First-principles data

Within rVV10, Ge2BiSbSe6 (space group R3) is found to have a bulk modulus B of 31 GPa.